First-principles data

G0W0@r²SCAN predicts that orthorhombic Sc$_3$GeAs$_2$ (space group Immm, orthorhombic) (start: r²SCAN) has a τ$_e$ at 2 eV (G₀W₀) of 13.7 fs, an inelastic mean free path of electrons at 2 eV from one-shot GW of 6.7 nm, a quasihole lifetime at 2 eV from one-shot GW of 5.4 fs, a hot-hole inelastic mean free path λ$_h$ at 2 eV from one-shot GW of 1.8 nm and an inelastic mean free path of electrons at 5 eV from one-shot GW of 1.4 nm.

r2SCAN predicts that monoclinic Ti$_5$O$_2$ (space group C2/c, monoclinic) has a phonon contribution to the resistivity at T = 300 K along the best-conducting axis of 66.20 μΩ-cm.

r²SCAN+rVV10 predicts that triclinic SiAsSe (space group P$\bar{1}$, triclinic) has a formation energy of -0.25 eV atom⁻¹.

Boltzmann equation in PBEsol predicts that tetragonal Al$_2$SiTe (space group I$\bar{4}$2d, tetragonal) (temperature: 300) has an average lattice thermal conductivity at 300 K from the Boltzmann transport equation (PBEsol) of 13.50 W m-1 K-1, a lattice thermal conductivity along the least conductive direction at 300 K (BTE, PBEsol) of 11.99 W m-1 K-1, a lattice thermal conductivity anisotropy κ$_{max}$/κ$_{min}$ at 300 K (PBEsol, BTE) of 1.19, a mean relative phonon linewidth at 300 K (BTE, PBEsol) of 0.90 % and a fraction of lattice thermal conductivity due to wave-like tunneling at 300 K from the Boltzmann transport equation with PBEsol of 1.00 %.

r²SCAN+rVV10 gives rhombohedral Na$_2$Zr(OH)$_6$ (space group R$\bar{3}$, rhombohedral) a frequency of the lowest-lying optic mode at the zone centre of -211 cm-1 and a highest phonon frequency at Γ with the non-analytical term correction of 3800 cm-1.

r²SCAN+rVV10 gives the (110) facet of tetragonal ordered CuGa$_{0.5}$Al$_{0.5}$S$_2$ (space group I$\bar{4}$, tetragonal) a surface energy per unit area of 0.75 J/m2.

G0W0@HSE06 (with r²SCAN's spin-orbit coupling added) gives orthorhombic CaCdO$_2$ (space group Pmma, orthorhombic) (start: HSE06) a lowest direct QP gap from one-shot GW on HSE06 with spin-orbit interaction included of 3.94 eV and a minimum direct gap minus fundamental gap (G0W0 on HSE06, with spin-orbit coupling) of 0.92 eV.

AMSET without the carriers' screening of phonons (r²SCAN's bands fitted to HSE06's, with spin-orbit coupling) predicts that monoclinic ordered AgGaTe$_{1.5}$S$_{0.5}$ (space group C2, monoclinic) has a μ$_p$ at 600 K from AMSET of 33 cm2/V·s, a peak thermoelectric power factor (PF) for holes calculated with AMSET at 600 K of 10.8 μW/(cm K²), an AMSET thermopower at 600 K for 10¹⁹ cm⁻³ hole doping of 340 μV/K, a dimensionless figure of merit at 600 K, optimized over hole concentration, for an assumed phonon thermal conductivity of 0.43, a second-best-axis μ$_p$ at 600 K computed with AMSET of 26 cm2/V·s and a 1/τ$_{POP}$ (holes, pure crystal, 600 K) of 81.4 per ps.

Measurements on CsBr (Pm-3m) find a formation enthalpy of -406 kJ/mol (298 K). r2SCAN predicts that CsCl-type CsBr (space group Pm-3m) has a formation energy of -2.02 eV atom⁻¹.

r²SCAN+U predicts that cubic Cu$_6$CrO$_8$ (space group Fm$\bar{3}$m, cubic) (remark: without scattering by spins) has a r2SCAN+U phonon thermal conductivity in the a direction at 300 K from Boltzmann transport theory of 11.88 W m-1 K-1, a lattice thermal conductivity along the b axis at 300 K (BTE, r2SCAN+U) of 11.88 W m-1 K-1, a c-axis lattice thermal conductivity at 300 K from the Boltzmann transport equation with r2SCAN+U of 11.88 W m-1 K-1, a lattice thermal conductivity along the most conductive direction at 300 K (BTE, r2SCAN+U) of 11.88 W m-1 K-1 and an average lattice thermal conductivity of the isotopically pure crystal at 300 K (BTE, r2SCAN+U) of 12.32 W m-1 K-1.

r²SCANh gives Hg2GeSe4 (space group I-4) a static ε$_r$ of 16.1.

r2SCAN predicts that the (131) facet of orthorhombic CrPt$_5$ (space group Cmmm, orthorhombic) has a surface energy per unit area of 1.78 J/m2.